Calculated properties

Ge2PdPt3Si2 in Pm, #6; PBEsol; density of states N(E) averaged over approximately EF ± 0.4 eV 0.266 states/eV per atom
intermetallic HfAu2 in I4/mmm, #139, Nb at the Hf position, 1 in 9; PBEsol; a-axis length 3.507 Å; cell parameter along the c axis 8.668 Å; mean distance between the dopant and its 10 nearest neighbours 2.885 Å; volume change per atom -0.523 %
L12 Fe3Ni, (1 1 1) face, 8.3 Å film; CHGNet 0.3.0 (machine-learned potential); surface energy 1.1 J m⁻²
HfTi2N3 in I4/mmm, (110) surface, 6.5 Å film; WC (remark: doubtful: it includes the strain energy of another functional's geometry); surface energy 1.6 J m⁻²
Pb3Sn2S5 (lead tin sulfide) in C2/m, #12; HSE06; calculated min. direct gap 0.461 eV
Fe, (111) thin film, about 10 Å thick; PBE; density of states N(E) averaged over approximately EF ± 0.2 eV 1.554 states/eV per atom; spin polarization near EF 18.85 %; maximum spin magnetic moment on a single atom 1.546 μ_B
TaVP2 in Imm2, (100) surface, 6.4 Å film; PBEsol; surface energy 2.9 J m⁻²
ordered Mg0.5Zn0.5Al2O4 in F-43m, #216, neutral H at an interstitial site, 28-atom cell; HSE06@PBE; calculated E_gap (HOMO-LUMO) 2.454 eV; net spin magnetic moment per cell 1 μ_B; maximum spin magnetic moment on a single atom 0.215 μ_B
L10 AgAu in P4/mmm, #123, (1 1 0) face, 12.3 Å film; PBE; vacuum work function 4.6 eV
MgAl in R-3m, In substituting for Al, 1 in 16; r2SCAN; density of states N(E) averaged over approximately EF ± 0.4 eV 0.408 states/eV per atom
B19 MoIr in Pmma, (100) surface, 8.9 Å film; r²SCAN+rVV10; vacuum work function 4.9 eV
CsCl-type AsTh; PET-MAD-S 1.6 (machine-learned potential); aggregate compressional wave velocity VP 3.120 km/s; transverse elastic wave velocity in the polycrystal 1.169 km/s; Debye temperature derived from elastic moduli 136.8 K
ordered Al0.25In0.5Ga0.25P0.75As0.25 in P1, #1; PBE+D3 (remark: doubtful: it includes the strain energy of another functional's geometry); formation energy from the elements -0.4 eV/atom
intermetallic Li3Mg2 in C2/m, #12; PBE; density of states N(E) averaged over approximately EF ± 0.2 eV 0.442 states/eV per atom; GH 12.29 GPa; VRH-averaged elastic modulus E 31.20 GPa
body-centered tetragonal In, (1 1 0) face, 21.9 Å film; PBE; average nearest-neighbor distance 3.361 Å; distance between the top and bottom atomic planes of the slab 19.71 Å
Cd2ZnS2Se in P3m1, (11-20) surface, 8.3 Å film; LDA (remark: doubtful: it includes the strain energy of another functional's geometry); surface energy 0.4 J m⁻²